- gas-phase ion-pair formation e⁻ + AlMe2(OSiMe3) → AlMe2⁺ + OSiMe3⁻ + e⁻: PBE0-D3(BJ)//ωB97X-D3(BJ) (remark: not checked against measurements) thermochemical threshold energy at 0 K 9.06 eV
- the gas-phase dissociative ionization e⁻ + GeH2(PH3) → GeH2⁺ (as loosely held pieces) + PH3 + 2 e⁻: B2GP-PLYP-D3(BJ)//ωB97X-D3(BJ) (remark: not checked against measurements) thermochemical threshold energy at 0 K 9.63 eV